Task: estimate the LAK result for a neutral Zr vacancy (4-fold site) in Zr3SiO8 (I-42m) (24-atom cell, from the pure elements) (remark: doubtful: it includes the strain energy of another functional's geometry).
Answer: formation energy 16.56 eV

Q: What does r2SCAN give for a neutral As vacancy (site 1 of 3) in In4NAs3 (No. 4) (vs. pure elements, 32 atoms/cell) (remark: doubtful: it includes the strain energy of another functional's geometry)?
A: The formation energy is 1.39 eV.